Calculated properties

According to DFT (PBEsol), the (001) facet of CsBH4 (F-43m, cubic) (3.6 Å film) has a surface energy σ of 0.10 J/m^2.
At the MS-B86bl level, HfNi6Sn (P4/mmm) shows a mean density of states in a window of roughly ±0.4 eV centred on E_F of 0.602 states/eV per atom.
At the HISS level, the (0001) facet of MgPd4Sn2 (R-3m, rhombohedral) (14.5 Å film) shows a mean density of states in a window of roughly ±0.2 eV centred on E_F of 0.395 states/eV per atom.
At the DFT (PBEsol) level, BaSr7Pd2Au6 (Fmm2, orthorhombic) shows an E_f of -0.68 eV per atom.
According to r2SCAN meta-GGA, the (010) facet of Ru3Pt2Ag (Cm, monoclinic) (4.1 Å film) has a calculated band-gap energy of 0.00 eV.
At the r2SCAN meta-GGA level, the point defect Pd_Ni (16-fold site) in AuBe5-type UNi5 (1 in 20) (remark: doubtful: the cells may be in different spin or electronic states, so their differences needn't come from the stated change) shows a total spin magnetic moment of the cell of 0.148 μB.
According to DFT (PBEsol), Al substituting for Sn (site 2 of 2) in SnTaO3 (C2) (1 in 6) (remark: doubtful: the moment doesn't fit the electron count, so bands are partly filled on this k-mesh) has a calculated widest DOS gap near the Fermi level E_F of 0.538 eV and a calculated HOMO-LUMO gap of 0.000 eV.
According to r2SCAN meta-GGA, the (100) facet of B19 TiAu martensite (9.2 Å film) has a work function φ of 4.29 eV.
At the r2SCAN meta-GGA level, the (11-20) facet of TiPt3Si6 (P3m1, trigonal) (7.6 Å film) shows a surface energy σ of 1.36 J/m^2.
At the r2SCAN+D3(BJ) level, the point defect Ag_Sb in tetradymite-type Sb2SeTe2 (R-3m, rhombohedral) (1 in 14) shows a unit-cell parameter a of 4.166 Å, a length of lattice vector c of 30.24 Å, a mean dopant-site bond length (CN = 6) of 2.932 Å and a ΔV/V (per-atom volumes) of -2.517 %.
At the HISS+SOC level, the (101) surface of HgGa2Po4 (I-42m) (11.0 Å film) shows a calculated band-gap energy of 0.75 eV.
According to LDA (VWN), D022 NbPd3 has a mean density of states in a window of roughly ±0.4 eV centred on E_F of 0.514 states/eV per atom.
At the HSE06 hybrid DFT level, the (110) facet of Rb2NaCrF6 (Fm-3m, cubic) (8.9 Å film) shows a maximum spin magnetic moment on a single atom of 2.579 μB.
In experiments on BaTiO3 (Pm-3m), a = 4.006 Å (cubic perovskite, ceramic, powder XRD Rietveld) and the density is 6 g/cm³ (cubic perovskite). At the r2SCAN meta-GGA level, cubic BaTiO3 (Pm-3m) shows a unit-cell parameter a of 3.994 Å, a mass density of 6.078 g cm⁻³, a mean distance to the closest neighbouring atom of 2.162 Å and a mean interatomic distance between titanium and its 6 nearest neighbouring atoms of 1.997 Å.
According to PBEsol+D3(BJ), a free-standing 2D crystal of MgSb2F8 (C2/m, monoclinic) (1 layer) has an E_vac − E_CBM of 1.34 eV.
At the DFT (PBEsol) level, a neutral H interstitial in Ba3RuCu2O9 (P-3m1) (30-atom cell) shows a mean density of states in a window of roughly ±0.4 eV centred on E_F of 0.480 states/eV per atom, an electron spin polarization in an energy window around E_F of 28.55 %, a total spin magnetic moment of the cell of 2.729 μB and a maximum spin magnetic moment on a single atom of 0.741 μB.
At the PBEsol+U level, Co substituting for Sn in Ruddlesden-Popper Ba2SnO4 (I4/mmm) (1 in 5) shows a total spin magnetic moment of the cell of 5 μB and a maximum spin magnetic moment on a single atom of 3.244 μB.
According to MS-B86bl, the point defect Pd_Au in Au12Ge (Im-3, cubic) (1 in 24) (remark: doubtful: it includes the strain energy of another functional's geometry) has an energy of substitution of -0.45 eV.
According to rVV10, a free-standing 2D crystal of VTe2H (R3m, rhombohedral) (2 layers) has a hole effective mass m_h* harmonically averaged over directions of 0.357 m_0.
According to HSE06 hybrid DFT, Cu3AgCd2Ge2S2Te6 (P1, triclinic) has an excess enthalpy over a mechanical mixture of Cm Cu2CdGeSTe3 and Cm Ag2CdGeSTe3 of 4.149 meV atom⁻¹.
At the DFT (PBEsol) level, Y6GaAs2 (P-62m) (remark: doubtful: the cell is unstable against strain in DFT) shows a stiffness matrix element C11 of 59.40 GPa, a stiffness matrix element C12 of 109.8 GPa, a stiffness matrix element C13 of 40.88 GPa, a stiffness matrix element C33 of 90.97 GPa and a stiffness matrix element C44 of 41.70 GPa.
At the HSE12s level, FePt4 (I4/m, tetragonal) shows a mean density of states in a window of roughly ±0.2 eV centred on E_F of 0.539 states/eV per atom, an electron spin polarization in an energy window around E_F of -46.98 % and a maximum spin magnetic moment on a single atom of 3.934 μB.
According to PBEsol+DMFT, TiMnCrO6 (P312, trigonal) (remark: not the ground state) has a calculated band-gap energy of 0.00 eV.
According to HSE06 hybrid DFT, the (100) facet of La3IrPt (C2/m, monoclinic) (14.2 Å film) (remark: doubtful: it includes the strain energy of another functional's geometry) has a surface energy σ of 0.76 J/m^2.
According to HSE06 hybrid DFT, a neutral Zn-on-Cd antisite (site 3 of 3) in Cd3Zn3S4Te2 (Cm) (36-atom cell) has a calculated widest DOS gap near the Fermi level E_F of 1.327 eV and a calculated HOMO-LUMO gap of 1.327 eV.
At the HSE03 level, the (11-20) facet of Pb2CdSn2S5 (R-3m, rhombohedral) (6.1 Å film) shows a calculated direct gap E_g,dir of 0.416 eV.
At the r2SCAN meta-GGA level, a neutral Au-on-Pd antisite (4-fold site) in La2Pd3AuP4 (P-4m2) (40-atom cell) shows a mean density of states in a window of roughly ±0.4 eV centred on E_F of 0.326 states/eV per atom.
According to DFT (PBEsol), the (010) facet of Pd6Ag5Bi (Cmmm, orthorhombic) (18.7 Å film) has a mean density of states in a window of roughly ±0.2 eV centred on E_F of 0.324 states/eV per atom.
According to r2SCAN+SOC, the (010) facet of Ag2AlTe3 (Cc, monoclinic) (19.9 Å film) has a mean density of states in a window of roughly ±0.2 eV centred on E_F of 0.543 states/eV per atom.
According to MS0, Cu2VS4 (P-42m, tetragonal) (remark: doubtful: it includes the strain energy of another functional's geometry) has an E_f of -0.48 eV per atom.
According to SevenNet-l3i5 (machine-learned potential), YNiAs (Cmcm, orthorhombic) has a K_0 of 109 GPa.
At the r2SCAN+rVV10 level, the (110) facet of MgZrN2 (I41/amd, tetragonal) (11.0 Å film) shows a calculated band-gap energy of 1.21 eV.